Ti2Ir4CuGa (P4/mmm) / r²SCAN / volume: 14.0 Å³ per atom
K₂CuAlF₆ (No. 225) / r2SCAN+rVV10 / net magnetic moment: 0.00 μB per atom
TaMo7Ge8Si8 (P4mm) / r²SCAN / formation energy: -0.31 eV per atom
Ba₁₁SrLu₂₃AgO₄₈ (No. 1) / r²SCAN / density: 8.62 g/cm³ / energy above competing phases: 57 meV/atom / cohesive energy: 6.55 eV/atom
Zr₂Si₃Te (No. 63), (010)-oriented surface / r²SCAN / work function: 4.86 eV
CuVWO6 (R3) / r2SCAN+U / formation energy: -1.90 eV per atom
Tm₆Ta₅C₁₁ (No. 12) / r²SCAN / volume: 12.9 Å³ per atom
Zr2Fe3Ni (R-3m) / r²SCAN / bulk modulus: 143 GPa
SnGeSi₂H₄ (No. 6) / r²SCAN / density: 2.70 g/cm³ / energy above competing phases: 138 meV/atom / cohesive energy: 3.09 eV/atom
Ta2PtAl3 (P63/mmc) / r²SCAN / spin polarisation of the current, negative for the minority spin: 0.00 % / lowest plasma frequency of any direction: 2.51 eV / highest plasma frequency of any direction: 3.90 eV / resistivity times mean free path: 25.5 10⁻¹⁶ Ω m² / resistivity times mean free path, along the best axis: 16.1 10⁻¹⁶ Ω m² / resistivity times mean free path, along the worst axis: 36.0 10⁻¹⁶ Ω m²
Be₄BO₄N (No. 160) / HSEsol / formation energy: -2.58 eV per atom
Na2Cu2MgZnTe4 (P21/m) / r²SCAN / density: 4.90 g/cm³ / energy above competing phases: 79 meV/atom / cohesive energy: 2.84 eV/atom
CdGaPS (No. 160) / HSE06+D3 / calculated band gap: 2.33 eV
RbLa₄InTe₄ (No. 10), compare: mixture / BEEF-vdW / formation energy in BEEF-vdW: -1.284 eV per atom / spread of the formation energy over BEEF-vdW's ensemble: 0.116 eV per atom / spread of the energy above the mixture of its competing phases: 12 meV per atom / share of the ensemble in which it lies below the mixture of its competing phases: 0.00 %
Nb₂GeN (No. 63) / r²SCAN / formation energy: -0.69 eV per atom
LuTiSi (No. 129), (001)-oriented surface / r²SCAN / surface energy: 1.01 J/m²